DFT-PBEsol gives a neutral K interstitial in CsKSeF6 (P312) (27-atom cell, from the pure elements) a defect formation enthalpy ΔHf of -0.2 eV.